First-principles data

PBEsol on HSE06 geometries predicts that the Ti–vacancy complex (TiMg–VO) in MgO (magnesium oxide) (charge 0, spin 1, about C4v symmetry) has a total spin-up minus spin-down population of the Mg atoms of 0.21 electrons, a total spin-up minus spin-down population of the O atoms of 0.24 electrons and a total spin-up minus spin-down population of the Ti atoms of 1.55 electrons.